First-principles data

r²SCAN predicts that Pt$_8$CuAg$_{13}$Au$_2$ in Cm has a density ρ of 14.51 g/cm^3, a formation energy with respect to competing phases of 80 meV atom⁻¹, an E$_{coh}$ of 3.90 eV atom⁻¹ and a DOS at E$_F$ of 0.30 per eV per atom. HSE predicts that Na$_8$TiAs$_4$ in Fd$\bar{3}$m has a computed band gap of 1.77 eV.